Calculated properties

When FrAg3S2 in #164 is calculated with PBEsol, the Debye temperature from elastic constants is 123.4 K.
When LaPd6Bi in #123 is calculated with MACE-MPA-0 (machine-learned potential), the c44 is 42.06 GPa, the VRH Poisson's ratio is 0.359, the polycrystalline longitudinal elastic wave velocity vl is 3.874 km/s, the speed of sound (shear waves, polycrystal) is 1.817 km/s and the Debye temperature from elastic constants is 230.6 K.
When CaSnTe2 in #123 is calculated with LDA, the volume per atom is 30.3 Å3/atom.
We ran HSE06 on Li4HF3 in #221 (-1.5% uniaxial strain parallel to [111]) (remark: doubtful: the differences between the cells may be largely numerical noise or rounding) and found that its orientationally averaged effective hole mass (harmonic average) is 2.060 m₀.